Computed values

compound; symmetry; theory; result
Ba2Mg5In3; P-4m2, tetragonal; r2SCAN; "400–700 nm absorption cross section per volume of a sphere in water in the small-particle limit 17 μm²/μm³; 700–1350 nm absorption cross section per volume of a sphere in water in the small-particle limit 7.2 μm²/μm³"
CaCo2Si2; I4/mmm, tetragonal; HSE06; computed bandgap energy 0.00 eV
HgAsP; P1, triclinic; r2SCAN; r2SCAN band gap without spin-orbit coupling 0.34 eV
Hf4Co3Rh; R-3m; r2SCAN; "DOS at EF with SOC 0.37 per eV per atom; atomisation energy per atom including spin-orbit effects 5.94 eV atom⁻¹"